* Mo Σ3(111) GB with two S interstitials (sites 1 and 3): DFT (r2SCAN) grain boundary excess volume 1.90 Å, RA 1.744 fΩ m²
* Ru (10-13) GB with O at both interstitial site 1 and the small-volume substitutional site: DFT (r2SCAN) grain boundary excess volume 0.963 Å, RA 0.675 fΩ m²